Calculated properties

According to DFT-PBEsol, monoclinic ordered AlAs0.75Sb0.25 in Cm has an E_form of -0.33 eV atom⁻¹.